Crystal & Symmetry & Case & Theory & Remark & Result \\
\hline
LaNiO3 & R-3c & (11-20) surface, 10.8 Å film & DFT-r2SCAN & - & ⟨dNN⟩ 1.992 Å; slab thickness between the outermost nuclei 10.07 Å; shortest interatomic distance 1.816 Å \\
ordered BeHg0.5Zn0.5Se0.5Te1.5 & Pmm2, #25 & - & DFT-PBEsol & - & theoretical density 6.197 g/cm3; ⟨dNN⟩ 2.431 Å; lattice parameter a 4.119 Å; unit cell dimension b 8.178 Å; lattice parameter c 5.933 Å; Hg–neighbour distance averaged over the 4 closest atoms 2.713 Å \\
La5AgPb3 & P63/mcm & Ca substituting for La (14-fold site), 1 in 20 & DFT-r2SCAN & - & lattice parameter a 9.814 Å; lattice parameter c 7.023 Å; mean distance between the dopant and its 14 nearest neighbours 3.737 Å; relative change in volume per atom -0.270 % \\
Tl2MnBrCl5 & I4mm, #107 & - & vdW-DF-cx & doubtful: it includes the strain energy of another functional's geometry & alloy formation enthalpy from the Fm-3m parent compounds Tl2MnBr6 and Tl2MnCl6 2.258 meV atom⁻¹ \\